Computed values

crystal & system & theory & remark & energy of the +2/0 charge transition level above the valence-band maximum of silicon [eV] \\
\hline
P on Si's site with added H near the interface of Si3N4 on Si(001) & 1.2 Å into the Si from interface 1 & HISS & one site in one model; the same calculation in HSE06 missed its lab check & 0.37 \\